In3Te (R-3m) by r²SCAN+rVV10 -> atomic volume 28.8 A^3/atom